Calculated properties

When MnBeTe2 (space group Cm) is calculated with SCAN+rVV10 (remark: not the ground state; doubtful: it includes the strain energy of another functional's geometry), the ΔH_mix relative to BeTe (F-43m) and MnTe (F-43m) is 23.85 meV atom⁻¹.